Cs2CdGeTe4 (I-42m) | DFT (PBEsol) | hole effective mass (harmonic mean over directions): 0.466 m0
Ca2TeSe2 (I4/mmm) | r2SCAN meta-GGA | hole effective mass (harmonic mean over directions): 0.503 m0 | median photon energy of the optical transitions: 4.007 eV